Within DD-r2SCANH, neutral Va(Si) (site 1 of 4) in H-type La2Si2O7 (P-1) (44-atom cell) is found to have a calculated widest gap near the Fermi level of 3.468 eV, a calculated gap between filled and empty levels of 3.267 eV, a net spin moment of the cell of 2 μB and a largest spin moment on one atom of 0.721 μB.

Ge(Si) (next to 6 Ti and 3 Zr) in ZrTiSi (zirconium titanium silicide) (P31m) (1 in 9) was studied in SG4, where its substitution energy equals 0.25 eV.

A slab model of the (110) surface of Sr4ZnIn intermetallic (about 8 Å thick, with Al for the outermost In) was studied in HSE06, where its calculated band gap equals 0.00 eV.

Within GGA-PBEsol, a (10-10) slab of Li3TbBi2 intermetallic (P-3m1) (8.0 Å film) is found to have a mean distance to the nearest neighbour of 2.852 Å, a distance between the film's outermost nuclei of 7.176 Å and a shortest distance between two atoms of 2.755 Å.

A (11-20) slab of ordered In0.25Ga0.75P0.75Sb0.25 (P3m1) (4.0 Å film) was studied in r2SCAN+rVV10+SOC (remark: doubtful: it includes the strain energy of another functional's geometry), where its surface energy equals 0.59 J/m².

Hf substituting for Ta (3-fold site) in Ta3AlC2 (P63/mmc) (1 in 24) was studied in HSE06, where its substitution energy equals -0.22 eV.

NbRh intermetallic (Pmma) was studied in WC, where its density of states within about 0.4 eV of the Fermi level equals 0.897 states/eV per atom.

Within GGA-PBEsol, Fe2Pt3Ni4 intermetallic (C2/m) is found to have a bulk modulus of 234 GPa.